Computed values

Within harmonic transition-state theory on optB88-vdW//rev-vdW-DF2, the reaction Rh(acac)2* → Rh(CH3C(O)CHC(CH2)O)(acac)* + H* on Rh(211) (acac: acetylacetonate) (remark: the same calculation in rev-vdW-DF2 missed its lab check on barriers) is found to have a log10 of the rate constant of the forward reaction in s⁻¹ at 200 °C of 8.1, a log10 of the rate constant of the forward reaction in s⁻¹ at 300 °C of 8.5, a log10 of the rate constant of the forward reaction in s⁻¹ at 400 °C of 8.8 and a log10 k_b (s⁻¹ per site, unit coverages) at 300 °C of 5.0.
Within harmonic transition-state theory on rev-vdW-DF2, CHNH2* dissociation to CHNH* + H* at the (321) surface of molybdenum (remark: this method missed its lab check on barriers) is found to have a log10 of the rate constant of the forward reaction in s⁻¹ at 200 °C of 6.4, a log10 of the rate constant of the forward reaction in s⁻¹ at 300 °C of 7.5, a log10 of the rate constant of the forward reaction in s⁻¹ at 400 °C of 8.3 and a log10 k_b (s⁻¹ per site, unit coverages) at 300 °C of -3.2.
cyclo[C(C(C)(CH3))CCC(CH2)CHCH]* + O* → cyclo[C(C(C)(CH3))CCC(CH)CHCH]* + OH* on Ru(0001) was studied in harmonic transition-state theory on optB88-vdW//rev-vdW-DF2 (remark: the same calculation in rev-vdW-DF2 missed its lab check on barriers), where its lg(k_f/s⁻¹) at 200 °C, site-normalised, unit coverages equals -2.8, its lg(k_f/s⁻¹) at 300 °C, site-normalised, unit coverages equals 0.0, its lg(k_f/s⁻¹) at 400 °C, site-normalised, unit coverages equals 2.0 and its log10 k_b (s⁻¹ per site, unit coverages) at 300 °C equals 9.4.
the reaction SiCl2I2* → SiClI2* + Cl* on Mo/Si-terminated tetragonal MoSi2(110) was studied in harmonic transition-state theory on RPBE//rev-vdW-DF2, where its log10 of the rate constant of the forward reaction in s⁻¹ at 200 °C equals 9.8, its log10 of the rate constant of the forward reaction in s⁻¹ at 300 °C equals 10.3, its log10 of the rate constant of the forward reaction in s⁻¹ at 400 °C equals 10.6, its log10 k_b (s⁻¹ per site, unit coverages) at 300 °C equals 2.9 and its log10 of the reactive sticking coefficient at 300 °C equals 0.0.
Within harmonic transition-state theory on r²SCAN+rVV10//rev-vdW-DF2, the reaction cyclo[CH(O)CH2CH2CHCHCH2CH2CH]* → cod* + O* on Ir(111) (cod: 1,5-cyclooctadiene) (remark: the same calculation in rev-vdW-DF2 missed its lab check on barriers) is found to have a log10 of the rate constant of the forward reaction in s⁻¹ at 200 °C of 1.5, a log10 of the rate constant of the forward reaction in s⁻¹ at 300 °C of 3.6, a log10 of the rate constant of the forward reaction in s⁻¹ at 400 °C of 5.1 and a log10 k_b (s⁻¹ per site, unit coverages) at 300 °C of 1.2.
the reaction MoO(OH)Cl2* + H* → MoOCl2* + H2O* on Si-terminated Mo3Si(110) was studied in harmonic transition-state theory on r²SCAN+rVV10//rev-vdW-DF2 (remark: the same calculation in rev-vdW-DF2 missed its lab check on barriers; a lower path, on which other bonds change too, may exist; only an estimate, as no saddle converged), where its lg(k_f/s⁻¹) at 200 °C, site-normalised, unit coverages equals -5.2, its lg(k_f/s⁻¹) at 300 °C, site-normalised, unit coverages equals -1.8, its lg(k_f/s⁻¹) at 400 °C, site-normalised, unit coverages equals 0.5 and its log10 k_b (s⁻¹ per site, unit coverages) at 300 °C equals 0.9.